With r2SCAN50, we obtain for Zn2Ba4PNAs2 (space group Pm) (remark: doubtful: the step to a band edge, which was taken from another method's bands, may not hold here) a calculated bandgap energy of 3.4 eV.
Calculations on ZrAl2CaO6 (space group R32) with QSGW yield a calculated bandgap energy of 6.7 eV.
With MS1, we obtain for AlIn5P4Sb2 (space group P3m1) (on the lattice of In5AlAs4Sb2) a calculated bandgap energy of 0.0 eV.
With HSE, we obtain for VMgF6 (space group Cm) a calculated bandgap energy of 3.2 eV.
Calculations on Sn3CoAgAu7 (space group Imm2) with HSE yield a calculated bandgap energy of 0.0 eV.
With HSE, we obtain for Cu2HfTe3 (space group C2/m) (-2.4% uniaxial strain along [100]) a calculated bandgap energy of 0.7 eV.
Calculations on C12H14N4O6Zn (space group P-1) with HSE06+D3(BJ) yield a calculated bandgap energy of 4.1 eV.
Calculations on BaGe3O4 (space group P-62c) (+2.4% biaxial strain in the (10-10) plane) with WC yield a calculated bandgap energy of 2.2 eV.
Calculations on SnHf2 (space group I4/mcm) with LDA yield a calculated bandgap energy of 0.0 eV.
Calculations on Pd2Ti2ZrHf (space group I4/mmm) (I4/mmm order with 100% unlike pairs) with BEEF-vdW yield a calculated bandgap energy of 0.0 eV.
With LDA, we obtain for Cu3As (space group Pm-3m) a calculated bandgap energy of 0.8 eV.
Calculations on C8H6S2 (space group P21/c) with CAM-B3LYP (remark: doubtful: the k-points may have missed a band edge, or a crossing of bands) yield a calculated bandgap energy of 6.2 eV.
With LDA, we obtain for Ru2Ca2N3 (space group C2/m) a calculated bandgap energy of 0.0 eV.
With TASK, we obtain for Pb2Mg2CsAs3 (space group Pmmm) (on the lattice of CsMg2Cd2As3) a calculated bandgap energy of 0.0 eV.
With r2SCAN+D3(BJ), we obtain for La2Na2SbCl5 (space group I4/mmm) (on the lattice of Na2La2AsCl5) a calculated bandgap energy of 0.0 eV.
With optB88-vdW, we obtain for RuPbBaGe2 (space group I4mm) a calculated bandgap energy of 0.0 eV.